Calculated properties

Crystal & Symmetry & Case & Method & Remark & Result \\
\hline
clean GaN(0001) with N adatoms & - & reaction 2 N (adatoms) → N2(g) (desorption of a group V dimer) at two adatoms in neighbouring hollows (bare N and bare N), not counting the cost of moving one adatom there from the 2×2 pattern, 1.05 nm² cell & r2SCAN+rVV10 & not checked against measurements; a spin crossing wasn't calculated; its electronic state is in doubt & E$_a$ 2.64 eV \\
water interstitial (H2O or 2 OH) in a-InGaZnO$_4$ (quench rate 270 K ps⁻¹) & - & at a site beside a void where it rests at charge 0 as two hydroxyls, with O bonded to Zn at 2.12 Å, In at 2.20 Å, In at 2.26 Å, and O bonded to Zn at 1.92 Å, In at 2.10 Å, Fermi level at the conduction band minimum, against water vapour & hybrid DFT (HSE06) & a learned potential made the glass; not checked against measurements, and a related check on crystals missed; without dispersion; one site in one model & charged-state formation energy (q = 0) -1.69 eV \\
otherwise H-saturated Si(110) & - & reaction PH2C(CH3)3(g) → PHC(CH3)3* + H* (dissociative adsorption) at two bonded surface atoms (bare Si and bare Si), periodic surface cell, 1.25 nm² & RPBE//r2SCAN+rVV10 & not checked against measurements & precursor-state adsorption energy before reaction (negative = bound) -0.52 eV; reaction energy ΔE, separated reactants → product -1.16 eV \\
SiCl3I adsorbed on Si-terminated CoSi2(111) & - & - & optB88-vdW//rev-vdW-DF2 & the same calculation in rev-vdW-DF2 missed its lab check & E$_{ad}$ (negative = bound) -0.61 eV; formation energy relative to HCl(g), SiH$_4$(g), HI(g) and H$_2$(g) -3.70 eV \\
HfF$_4$(100) surface & - & ligand transfer F* + TiCl4 → Cl* + TiFCl3, which hands Cl to a top Hf atom (originally bonded to 6 F), 1.52 nm^2 surface supercell & r2SCAN+rVV10 & the saddle may be that of another motion & atomic charge of the reacting Hf atom at the transition state from Bader analysis 2.85 e; atomic charge of the reacting F atom at the transition state from Bader analysis -0.73 e; atomic charge of the reacting Ti atom at the transition state from Bader analysis 2.12 e; atomic charge of the reacting Cl atom at the transition state from Bader analysis -0.59 e \\
antipolar orthorhombic (Pbca) ZrO2 with Ti on 6.25% of the cation sites & - & clamped to the polar phase's (111) plane at -1% biaxial strain, in its own lowest orientation, one quasi-random Zr30Ti2O64 cell & DFT (r2SCAN) & not checked against measurements & shortest pseudocubic lattice parameter 5.013 angstrom; intermediate-length cell edge in the pseudocubic setting 5.068 angstrom; maximum pseudocubic lattice parameter 5.245 angstrom \\
a-Ta$_2$O$_5$ & - & one Ar atom, static geometry at the minimum-energy site of one simulation cell, centre 3.22 Å from the closest atom of the guest-free glass, closest contact Ar···O = 3.23 Å & r2SCAN+rVV10 & a learned potential made the glass & argon partial charge from Bader analysis 0.00 e; largest atomic displacement u$_{max}$ (glass atoms only) 0.03 angstrom; strain energy stored in the glass 0.00 eV \\
intermetallic Al$_5$W & P6$_3$22, No. 182 & native Al interstitial & DFT (r2SCAN) & not checked against measurements & migration volume in the basal plane 1.4 Å3; in-plane attempt frequency ν* (Vineyard), basal plane 2.1 THz; unstable-mode frequency (magnitude) at the saddle point for a jump in the ab plane 2.0 THz \\
α-cristobalite SiO$_2$(101) surface with 4.9 single silanol groups per nm² & - & loss peak (mostly the O-H stretch of OH bonded to Si) in the infrared difference spectrum (after less before, reacting groups only, field normal to the surface, 20 cm-1 line width) of the step Mo(CO)6 → Mo(CO)5* + CO, supercell cross-section 1.6 nm² & r2SCAN+rVV10 & such values missed their lab check in r2SCAN+rVV10; the product may have lower forms & harmonic frequency 3773 cm⁻¹ \\
reaction [Bi(H$_2$O)$_8$]³⁺ + C$_2$H$_3$O$_2$⁻ ⇌ [Bi(C$_2$H$_3$O$_2$)(H$_2$O)$_6$]²⁺ + 2 H$_2$O in aqueous solution & - & ligand, in any protonation state: acetate & PBE0-D3(BJ)/SMD//B3LYP-D4 with no outer waters & the same calculation in ωB97M-V/SMD missed its lab check; the method's mean absolute error on like measurements is 8.8 log units & log K for binding at 25 °C 12.3 \\
initially unpassivated aluminum (111) surface with hydrogen adsorbed to an areal density of 3.6 atoms/nm² & - & reaction 1/2 H2(g) → H(surface), 0.83 nm^2 surface supercell & RPBE//r2SCAN+rVV10 & r2SCAN+rVV10 missed its lab check & mean ΔE$_{rxn}$ from zero up to this coverage 0.37 eV; interval-averaged reaction energy (coverage from 1.2/nm² to the current coverage) 0.38 eV \\
gaseous Rh(SiH2Cl)(CO)2 & - & - & ωB97X-D3(BJ) & - & molecular dipole moment 0.67 D \\
rhombohedral YOF & - & interstitial Ta & hybrid DFT (HSE06) & a lower state may be missing; spin-orbit coupling matters here, and is left out; less sure for a partly filled d or f shell; the host's gap may be too narrow; this method missed its lab check & ε(2+/3+) − E$_v$ 3.68 eV; E$_c$ − ε(2+/3+) 2.95 eV; ε(+/2+) − E$_v$ 4.05 eV; E$_c$ − ε(+/2+) 2.58 eV \\
Ir & Fm$\bar{3}$m, No. 225 & under (110)[001] shear, all other stress components relaxed & RPBE & not checked against measurements; in r2SCAN an instability sets in before the peak & engineering shear strain γ$_m$ corresponding to the stress maximum 24.5 % \\
gas-phase EI fragmentation SeO$_2$(OH)$_2$ + e⁻ → [SeO(OH)$_2$]⁺ + O + 2e⁻ & - & - & ωB97M-V//ωB97X-D3(BJ) & not checked against measurements; unsure, as CCSD(T) disagrees & 0 K thermochemical limit for the reaction 12.87 eV \\
the gas-phase reaction SeF2 + H2O → SeF(OH) + HF & - & - & transition-state theory on PBE0-D3(BJ) & not checked against measurements; the barrier from the reactants' complex may be much higher & log10 k$_{eff}$ (s⁻¹) per molecule at 100 Pa co-reactant pressure and 200 °C -8.3; log10 k$_{eff}$ (s⁻¹) per molecule at 100 Pa co-reactant pressure and 300 °C -6.4; log10 k$_{eff}$ (s⁻¹) per molecule at 100 Pa co-reactant pressure and 400 °C -5.0 \\
hafnium zirconium oxide HfZrO$_4$ & Pc, No. 7 & substitutional W impurity at the Hf site, spin magnetic moments of 0 and 1 μB in charge states +2 and +1, respectively & hybrid DFT (HSE06) & such values missed their lab check & lattice relaxation energy in charge state +2, starting from the relaxed structure of charge state +1 0.96 eV; electron–phonon coupling strength (Huang–Rhys factor) in charge state +2, from the geometry of charge state +1 20; energy of the effective phonon mode at charge +2, 1D configuration coordinate for the +2/+1 transition 41 meV; lattice relaxation energy in charge state +1, starting from the relaxed structure of charge state +2 0.96 eV; electron–phonon coupling strength (Huang–Rhys factor) in charge state +1, from the geometry of charge state +2 20; energy of the effective phonon mode at charge +1, 1D configuration coordinate for the +2/+1 transition 40 meV \\
pair of neutral Sc and Ga atoms in vacuum & - & lowest-energy state found, separate α and β spatial orbitals & scalar-relativistic r2SCAN & - & expectation value of the S² operator with the atoms 1.1 Å apart 0.00; expectation value of the S² operator with the atoms 1.2 Å apart 0.00; expectation value of the S² operator with the atoms 1.3 Å apart 0.00; expectation value of the S² operator with the atoms 1.4 Å apart 0.00; expectation value of the S² operator with the atoms 1.5 Å apart 0.00; expectation value of the S² operator with the atoms 1.6 Å apart 0.00 \\
wurtzite GaN with Li on 16.7% of the cation sites and Nb on 16.7% of the cation sites & - & stress-free, one quasi-random Ga32Li8Nb8N48 cell & r2SCAN+rVV10 & the same calculation in HSE06 missed its lab check & calculated electronic band gap (counting any defect levels) 0.38 eV \\
gaseous Ni(O2CH) & - & name: (formato)nickel & binary-encounter-Bethe (BEB) theory on Hartree-Fock orbitals with an ωB97M-V threshold & not checked against measurements; Hartree-Fock's electronic state may differ from DFT's & electron-impact ionisation rate coefficient for Maxwellian electrons at kT = 2 eV 1.2e-16 m³/s; electron-impact ionisation rate coefficient for Maxwellian electrons at kT = 3 eV 1e-15 m³/s; electron-impact ionisation rate coefficient for Maxwellian electrons at kT = 5 eV 7.2e-15 m³/s; electron-impact ionisation rate coefficient for Maxwellian electrons at kT = 10 eV 4.2e-14 m³/s \\
second transition state in the aqueous cleavage of the Si-Ge bond of Si(GeH3)(OH)2-GeH3 (a cluster model of SiGe) by HO2⁻ (keeping its O-O bond) & - & 3 further explicit waters, etchant at 1 mol/L, associative path; at this point: Si-Ge breaks & ωB97M-V/SMD//B3LYP-D4 & - & Si–Ge(leaving group) Wiberg bond index 0.28; IAO charge on the central Si atom 1.45 e; leaving-germanium IAO charge -0.32 e \\
the reactant complex of the gas-phase reaction Ru(cyclo[CHCHCHCHN])(EtCp) + Si(NH2)4 → Ru(NHSi(NH2)3)(EtCp) + cyclo[CHCHCHCHNH] & - & singlet; second reactant: a molecular model of an amino group; surface modeled: silicon nitride & PW6B95-D3(BJ)//ωB97X-D3(BJ) & not checked against measurements & relative enthalpy at 298 K (vs. separated reactants) -27.1 kJ/mol \\
Si$_3$N$_4$ & P6$_3$/m, No. 176 & structure type: β-Si$_3$N$_4$, biaxial loading, ε$_{xx}$ = ε$_{yy}$ > 0, σ$_{zz}$ = 0, z ⊥ (0001) & DFT (r2SCAN) & not checked against measurements & ideal biaxial tensile strength σ$_{id}$ (first peak in true stress) 45.4 GPa; engineering strain at the ideal biaxial strength 12.8 %; theoretical strength as a fraction of the biaxial elastic modulus 0.076 \\
6-cation-layer rutile (P42/mnm) TiO$_2$(101) slab in vacuum & - & 2×1 slab model with a 50 Å² cross section, 7 H$_2$O added to each of its two faces & r2SCAN+rVV10 & not checked against measurements; some molecules are loosely bound and turn easily; sensitive to the arrangement of H & mean bond length in cation plane 1 from the higher-E$_{vac}$ surface 1.938 angstrom; mean bond length in cation plane 2 from the higher-E$_{vac}$ surface 1.951 angstrom; mean bond length in cation plane 3 from the higher-E$_{vac}$ surface 1.953 angstrom; mean bond length in cation plane 4 from the higher-E$_{vac}$ surface 1.953 angstrom; mean bond length in cation plane 5 from the higher-E$_{vac}$ surface 1.952 angstrom; mean bond length in cation plane 6 from the higher-E$_{vac}$ surface 1.940 angstrom \\
Ru (0001), bare & - & reaction [C2H5S]* + Hf(NMe2)4 → NMe2* + [C2H5S]Hf(NMe2)3 (Hf(NMe2)4 = tetrakis(dimethylamido)hafnium) at a full inhibitor layer of ethanethiol (bound by EtSH → C2H5S* + ½ H2; 6.3 per nm²), less one molecule per cell,, 1.57 nm² surface unit cell, gas-phase pressure of 10 Pa & transition-state theory on r2SCAN+rVV10 & not checked against measurements; from a constrained structure, not a true saddle; the final products' energy is unknown; with estimated vibrations & log10 of the site-normalised net rate (s⁻¹) at 150 °C, parallel reactions not considered -37.4; log10 of the site-normalised net rate (s⁻¹) at 250 °C, parallel reactions not considered -31.5; log10 of the site-normalised net rate (s⁻¹) at 350 °C, parallel reactions not considered -27.5 \\
sublimation Al(tmeda)H3(s) → Al(tmeda)H3(g) & - & chain-type crystal, SG P21/c, 4 f.u./primitive cell & rev-vdW-DF2 & this method missed its lab check on differences between like compounds & zero-point energy change on sublimation -7.5 kJ/mol \\
monoclinic ZrO$_2$ & - & substitutional Hg impurity at the Zr site, spin magnetic moments of 1 and 0 μB in charge states -3 and -4, respectively & HISS & one charge is never the lowest (negative U); it has rearranged away from the named sites; such values missed their lab check & lattice relaxation energy in charge state -3, starting from the relaxed structure of charge state -4 1.46 eV; electron–phonon coupling strength (Huang–Rhys factor) in charge state -3, from the geometry of charge state -4 97; energy of the effective phonon mode at charge -3, 1D configuration coordinate for the -3/-4 transition 13 meV; lattice relaxation energy in charge state -4, starting from the relaxed structure of charge state -3 1.66 eV; electron–phonon coupling strength (Huang–Rhys factor) in charge state -4, from the geometry of charge state -3 82; energy of the effective phonon mode at charge -4, 1D configuration coordinate for the -3/-4 transition 18 meV \\
SiI$_3$CH$_3$(ads) → CH$_3$(ads) + SiI$_3$(ads) on TaSi$_2$(10$\bar{1}$2) with Si termination & - & - & rev-vdW-DF2 & not checked against measurements & ΔE$_r$ (each adsorbed species calculated separately) -0.91 eV \\
alpha-GeSe & Pnma & interstitial Zn, with the pure elements as reservoirs & r2SCAN+rVV10 with HSE06 band edges & a lower state may be missing; not checked against measurements & energy of defect formation with the Fermi level at the gap centre 0.98 eV; stable charge state q at midgap E$_F$ 0.00 e \\
otherwise H-covered Si0.25Ge0.75(001)-2×1, strained to the lattice of Si (−3.0%) & - & reaction SiHCl3(g) → SiHCl2* + Cl* (dissociative adsorption) at the two atoms of one dimer (bare Si and bare Si), 2.36 nm² cell & HSE06-D3(BJ)//r2SCAN+rVV10 & r2SCAN+rVV10 missed its lab check on barriers; a barrierless path may exist; one random arrangement of the alloy & activation barrier from the adsorbed state 0.22 eV; apparent activation energy (TS relative to the separated reactants) -0.38 eV; E$_a$,rev 2.27 eV; overall activation energy, largest rise from any state to a later one 0.22 eV \\
hydroxyl-terminated α-Al$_2$O$_3$(0001), 15.3 bridging OH per nm² & - & reaction O-H* + O-Co(C5H5)* → (O)2Co* + CpH (later ligand exchange; following O-H* + CoCp2 → O-Co(C5H5)* + CpH; the grafted Co is bonded to one O and two OH of the surface), periodic surface cell, 1.37 nm² & r2SCAN+rVV10 & not checked against measurements; the reference surface isn't in its lowest form; the surface rearranged as it relaxed & energy of desorption of the gaseous product 1.75 eV \\
molecular O$_2$ trapped interstitially in an amorphous In/Ga/Zn oxide, In:Ga:Zn = 2:1:3 & - & at a site beside a void where it rests at charge 0 as a triplet O2 molecule, with O bonded to Zn at 2.32 Å, and O bonded to Zn at 2.35 Å & DFT (r2SCAN) & a learned potential made the glass; not checked against measurements, and a related check on crystals missed; one site in one model; includes a lasting rearrangement of the glass & effective correlation energy U_eff -0.19 eV \\